First-principles data

Formula & Space group & Case & Functional & Remark & Result \\
\hline
orthorhombic BaCaHf₂O₆ & Amm2 & - & r2SCAN & doubtful & orientationally averaged effective hole mass (harmonic average) 1.679 m₀ \\
monoclinic Si₃TeO₈ & C2 & on the lattice of TeSe3O8 & PBEsol & doubtful & orientationally averaged effective hole mass (harmonic average) 1.729 m₀ \\
MgBi4O8 & P-1 & - & r2SCAN & - & orientationally averaged effective hole mass (harmonic average) 1.232 m₀; median optical excitation energy 5.321 eV \\
C7H8N4S & P21 & - & TM & - & orientationally averaged effective hole mass (harmonic average) 4.686 m₀ \\